Computed values

an extra Ir atom in amorphous AlN, mean over cells' lowest sites | HSE06 on r2SCAN geometries (remark: not checked against measurements; a learned potential made the glass) | (+1/0) CTL above the VBM: 1.44 eV | (0/-1) CTL above the VBM: 1.98 eV
the reaction Pt(cyclo[CH2CH2CHCHCH2CHCHCH])(CH3)2* → Pt(CH3)2* + cyclo[CH2CH2CHCHCH2CHCHCH]* on Pt(111) | harmonic transition-state theory on optB88-vdW//rev-vdW-DF2 (remark: the same calculation in rev-vdW-DF2 missed its lab check on barriers; an adsorbate's ring lies on the surface, and has nearly left its metal) | log10 of the forward rate constant in s⁻¹ at 200 °C: 8.3 | log10 of the forward rate constant in s⁻¹ at 300 °C: 9.3 | log10 of the forward rate constant in s⁻¹ at 400 °C: 10.0
wurtzite GaN alloyed with Be and Si at 8.33% and 8.33% of the cation sites, respectively, zero stress, single Ga40Be4Si4N48 SQS, lowest-energy unconstrained switching path found, 48 f.u. reversed | r2SCAN+rVV10 (remark: not checked against measurements) | activation barrier for ferroelectric switching: 104.9 meV per formula unit
alpha-cristobalite SiO2 (101) surface carrying 4.9 × 10¹⁴ single silanols/cm², band of the O-H stretch of OH bonded to Si and Zr (one mode per cell) at the reacting site before the step Zr-O-H* + HfCl4 → Zr-O-HfCl3* + HCl (earlier: ZrCl4 binds at O-H and loses Cl as HCl, then H2O replaces the grafted group's Cl with OH, releasing HCl (three times)), in-plane cell area of 1.6 nm² | GGA-PBEsol | avg. bond length (stretching bonds): 0.982 Å
diffusion of the O self-interstitial along the Σ5 (310)[001] symmetric tilt grain boundary in rock-salt MgO, in the -2 charge state | HSE (remark: the same calculation in r2SCAN missed its lab check; no finite-size charge correction) | barrier height for diffusive migration along [001]: 0.42 eV | barrier height for diffusive migration along [1-30]: 2.65 eV | excess migration barrier over bulk for the easiest direction: 0.09 eV
silicon, titanium interstitial defect (Ti_{i}), +1 charge state with 3 unpaired e⁻ | HSE06 (partly with r2SCAN force constants) + T-matrix (remark: not checked against measurements; leaves out scattering by the defect's spin or reorientation) | minimum resonant phonon-scattering frequency, sharp or broad, from the phase shifts δ(ω): 7.1 THz
zinc oxide, vacancy-fluorine pair (VZn–FO), spin magnetic moments of 1 and 0 μB in charge states 0 and -1, respectively | HSE | (0/-1) CTL above the VBM: 0.77 eV | (0/-1) CTL below the CBM: 1.78 eV
adsorbate-free Cu(111), O atom (bonded to C; O-C 1.16 Å; one of 3 alike) of intact adsorbed Ni(CO)4, 1.14 nm⁻² coverage | PBEsol ΔSCF on r2SCAN+rVV10 geometries (remark: not checked against measurements) | ΔBE(O 1s) vs. O bonded to C in Ni(CO)4(g) (adsorbate-free surface work function Φ added): -3.49 eV
cubic yttrium oxide [Ia-3], vacancy-aluminum pair (VO–AlY), Y site (6 × O, 2.25–2.33 Å), q = -2 | r²SCAN (remark: such values missed their lab check, which had only other elements) | initial-state Y 3d core-level shift (CLS, binding-energy scale) from pristine bulk for one atom in the shell 4.1 Å from the defect center, higher in value of the shell's 2 site classes: -0.68 eV | Y 3d binding energy shift relative to defect-free bulk in the initial-state approximation (single atom 5.0 Å from the defect centre): -0.62 eV
the aqueous cleavage of the Si-H bond of SiF3-H by F⁻ with NH4⁺, 3 further explicit waters, etchant at 1 mol/L, its parts already together, an alternative to the lowest path found, associative path | DLPNO-CCSD(T)/CBS//B3LYP-D4 plus ωB97M-V/SMD solvation (remark: this method missed its lab check; rough, as a constrained structure stands in for a saddle) | largest free energy barrier at 25 °C measured from the reactants or any preceding minimum: 80.7 kJ/mol
S-substituted monoclinic HfO2(-111) (6.9 S/nm² on O sites, starting from the bare surface), recoil ejection of HfS from the surface, outward normal recoil on the HfS moiety as a whole, bridging ligands shared with neighbours included, surface coordination 4 Hf-S/1 S-Hf, Hf 1.21 Å down from the highest atom, 1.31 nm² surface cell, 0 K | RPBE on r2SCAN geometries (remark: not checked against measurements) | ΔE for removal of neutral HfS to infinity (all atoms frozen): 11.13 eV
NH3* + O* → NH2* + OH* on Rh(100) | RPBE//rev-vdW-DF2 (remark: the barrier may be too low, as DFT didn't follow the whole path) | E_act vs. separately adsorbed reactants: 0.50 eV
[La(C2O4)(OH)(H2O)5](aq), distorted dodecahedral, singlet, ligand bound by 2 carboxyl O; ligand, in any protonation state: oxalate | B3LYP-D4/C-PCM with no outer waters | La–O(carboxy) bond length, shortest: 2.518 Å | longest La–O coordination bond length to a carboxyl donor atom: 2.524 Å | La–OH bond length: 2.408 Å | length of the shortest La–OH₂ bond: 2.650 Å | longest La–OH2 bond length: 2.874 Å
hydroxylated (111) surface of bixbyite In2O3 with a bridging OH density of 3.4 nm⁻², band of the In-O stretch of OH bonded to Hf and In (mixed with the symmetric In-O stretch of OH bonded to three In; one mode per cell) at the reacting site after the step O-H* + HfCl4 → O-HfCl3* + HCl, in-plane cell area of 1.8 nm² | GGA-PBEsol (remark: not checked against measurements; the product may have lower forms; less sure, as it couples to atoms that were held) | IIR per cell (E ⊥ surface): 17 km/mol
single Al adatom on bare C54-TiSi2(001), unreacted with the surface | GGA-PBEsol (remark: the same calculation in r2SCAN+rVV10 missed its lab check; rests on an intact structure that is metastable against reacting with the surface; the thin slab distorts; the surface is metastable, as it has a lower form) | energy required to remove the adatom from the surface to vacuum as a free atom: 3.39 eV
amorphous In-Ga oxide (In:Ga = 1:1), Ga atom (bonded to 4 O; 3.48 Å from the defect) at an O vacancy with one H 3.0 Å away (charge +1; as H on metal; the missing O was bonded to 2 In and 2 Ga; the metals nearest to the vacant site are In at 2.2 Å, Ga at 2.4 Å, Ga at 2.4 Å, In at 2.8 Å and Ga at 3.4 Å) | HSE06 on r2SCAN geometries (remark: such values missed their lab check; a learned potential made the glass) | ⁷¹Ga QCC (C_Q): -15.0 MHz
Nb [Im-3m], Li on Nb's site | GGA-PBEsol (remark: a doubtful electronic state; this method missed its lab check) | isotropic elastic dipole (positive for lattice expansion): -3.3 eV
α-Al2O3(0001) (hydroxylated, bridging OH: 15.3 nm⁻²), band of the rock of CH3 bonded to Si (the 2nd highest in wavenumber of 3 such; 2 modes per cell) at the reacting site before the step O-SiMe3* + ZnEt2 → O-ZnEt* + SiMe3Et (earlier: SiMe3(NMe2) binds at O-H and loses NMe2 as HNMe2), in-plane cell area of 1.4 nm² | r2SCAN+rVV10 (remark: such values missed their lab check in r2SCAN+rVV10) | intensity-weighted average harmonic wavenumber: 759 1/cm
β-Si3N4(0001) surface with 6.0 NH2/nm² and 6.0 NH/nm², reaction N-H* + BMe3 → N-BMe2* + CH4 (first ligand exchange), in-plane supercell area of 1.50 nm² | transition-state theory on HSE06-D3(BJ)//r2SCAN+rVV10 with a ωB97M-V cluster correction (remark: r2SCAN+rVV10 missed its lab check on barriers) | log10 of the gas-surface reaction rate per available site (s⁻¹) at a reactant partial pressure of 1 Torr and 100 °C: -11.0 | log10 of the gas-surface reaction rate per available site (s⁻¹) at a reactant partial pressure of 1 Torr and 200 °C: -8.8 | log10 of the gas-surface reaction rate per available site (s⁻¹) at a reactant partial pressure of 1 Torr and 300 °C: -7.4 | log10 of the gas-surface reaction rate per available site (s⁻¹) at a reactant partial pressure of 1 Torr and 400 °C: -6.4 | log10(kf/s⁻¹) at 100 °C starting from the adsorbed pre-reaction complex: -7.8 | log10(kf/s⁻¹) at 200 °C starting from the adsorbed pre-reaction complex: -3.3
NH2O⁻-induced rupture of the Si–C bond of SiF3-CH2SiH3 (a molecular model of SiC or SiCO) in aqueous media, associative attack at 1 molar etchant, with 3 more water molecules included explicitly | DLPNO-CCSD(T)/CBS//B3LYP-D4 plus ωB97M-V/SMD solvation (remark: this method missed its lab check) | largest free energy barrier at 25 °C measured from the reactants or any preceding on- or off-pathway minimum: 139.2 kJ/mol | log10 of the Eyring rate constant per bond (s⁻¹) at 25 °C and 1 M etchant: -11.6
aqueous cleavage of the Si-O bond of SiF-O at a corner of the cage Si4O6, whose other corners bear H (a cluster model of SiO2) by water (helped by H3PO4), associative attack at 1 molar etchant, with 3 more water molecules included explicitly | ωB97M-V/SMD//B3LYP-D4 (remark: this method missed its lab check) | product complex (PC) electronic energy relative to infinitely separated reactants: -118.6 kJ/mol
antiferrodistortive strontium titanate, iridium atom occupying a titanium lattice site (IrTi), charge +2, spin 3/2, about C1 symmetry, nucleus: O with 1 Ir at 1.92 Å, 1 Ti at 2.06 Å and 2 Sr at 2.69 to 2.72 Å, 1.92 Å from the atom with the most spin | DD-PBE0 on HSE06 geometries (remark: some of the distortion may be the host's own) | isotropic ¹⁷O HFCC: -3.23 MHz | ¹⁷O anisotropic HFCC A_aniso (A∥ = A_iso + 2A_aniso): 5.11 MHz | ¹⁷O NQCC: -5.15 MHz | net unpaired spin inside the atomic Voronoi polyhedron: 0.184 electrons
amorphous In-Zn oxide (In:Zn = 1:1), O atom (neighbours Zn at 1.91 Å (which has 4 O), Zn at 1.91 Å (4 O), In at 2.11 Å (5 O); 3.05 Å from the defect) at interstitial H (charge -1; as H on metal; nearest metals Zn at 1.6 Å, Zn at 1.7 Å, In at 3.3 Å, Zn at 3.5 Å and In at 3.6 Å) | LAK ΔSCF on r2SCAN geometries (remark: not checked against measurements; a learned potential made the glass; usually not the lowest form at this charge; without the cell's charged background, about 0.2 eV higher per unit of positive charge) | ΔBE(O 1s) relative to the O mean in the defect-free film: -0.29 eV
adsorbate-free Ge(100) with buckled Ge-Ge dimers in a p(2×2) arrangement, Ta atom (in C8H24N4Ta; bonded to 4 N, and to Ge of the surface) of the adsorbed product of the step Ta(NMe2)5 → Ta(NMe2)4* + NMe2*, 0.78 nm⁻² coverage | r2SCAN ΔSCF on r2SCAN+rVV10 geometries (remark: not checked against measurements; the product may have lower forms; less sure for a transition metal in a compound) | initial-state part of the Ta 4f7/2 shift (relative to Ta bonded to 5 N in gaseous Ta(NMe2)5): 2.23 eV